We ran HSE06 hybrid DFT on an adjacent V_W–H_ad pair in a free-standing 2H-WS<sub>2</sub> monolayer (remark: such sites, shapes and spins missed their lab check) and found that its distance from the H atom to its nearest neighbour, S (charge -2) is 1.35 Å, its height of the H atom above the sheet's outer atomic plane (charge -2) is 1.05 Å and its Bader charge of the H atom (charge -2) is -0.03 e.
We ran HSE06 hybrid DFT on a H interstitial in 2H-MoS<sub>2</sub> and found that its distance from the H atom to its nearest neighbour, S (charge +1) is 1.36 Å, its distance from the H atom to its nearest neighbour, S (charge 0) is 1.37 Å and its distance from the H atom to its nearest neighbour, S (charge -1) is 1.41 Å.